Calculated properties

formula & symmetry & case & functional & remark & substitution energy [eV] \\
\hline
L12 Ni3Sn & - & Ta substituting for Sn (Ta_Sn), 1 of 8 replaced & DFT (r2SCAN) & - & -1.03 \\
stannite Cu2CdSnTe4 & - & Se substituting for Te (Se_Te), 1 of 16 replaced & PET-OMat-S+D3(BJ) (machine-learned potential) & - & -0.29 \\
1T-titanium(IV) selenide & - & Si substituting for Se (Si_Se), 1 of 18 replaced & hybrid DFT (HSE06) & doubtful: it includes the strain energy of another functional's geometry & 3.77 \\
Ca3Mg7In4 & P-1 & Ba substituting for Ca (18-fold site), 1 in 6 & MACE-MPA-0 (machine-learned potential) & - & -0.13 \\
Li3NbO4 & P2/c & Pb substituting for Li (site 2 of 3), 1 in 12 & hybrid DFT (HSE06) & - & 6.18 \\
Ba5Bi2OTe & P4/mmm & I substituting for Te (I_Te), 1 of 4 replaced & r2SCAN+SOC & doubtful: it includes the strain energy of another functional's geometry & 0.63 \\
Mn4Al13Si4 & I-4m2 & Fe substituting for Mn, 1 in 8 & PET-OMat-S (machine-learned potential) & - & 0.17 \\
InAl3B2P6 & P3m1 & Si substituting for Al (Si_Al) (site 1 of 3), 1 of 9 replaced & SCAN & doubtful: it includes the strain energy of another functional's geometry & 1.52 \\
Ti3Ir2Sn3 & P-62m & Zr substituting for Ti (Zr_Ti), 1 of 9 replaced & PET-OMAD-S (machine-learned potential) & - & -0.13 \\
hexagonal moly disilicide & - & Mn substituting for Si (Mn_Si), 1 of 18 replaced & DFT (PBEsol) & - & 1.26 \\
Sc2RuNi & Fm-3m & Lu substituting for Sc (Lu_Sc), 1 of 16 replaced & DFT (PBEsol) & - & 0.32 \\
indium orthoniobate (InNbO4) & P2/c & Cr substituting for In (Cr_In), 1 of 4 replaced & r2SCAN+rVV10 & doubtful: it includes the strain energy of another functional's geometry & -0.90 \\
SiSe2 & P21/c & S substituting for Se (site 3 of 4), 1 in 32 & DFT-LDA & doubtful: it includes the strain energy of another functional's geometry & -0.55 \\
Hf2Zr2CN3 & P3m1 & Sn substituting for Zr (Sn_Zr) (next to 6 N), 1 of 8 replaced & LAK & doubtful: it includes the strain energy of another functional's geometry & 6.58 \\
Cd4Hg3Te7 & C2 & Se substituting for Te (Se_Te) (site 5 of 7), 1 of 14 replaced & vdW-DF-C09 & doubtful: it includes the strain energy of another functional's geometry & -0.43 \\
ditungsten trinitride (W2N3) & Cm & Sn substituting for W (Sn_W) (site 1 of 3), 1 of 12 replaced & DFT (PBEsol) & - & 7.55 \\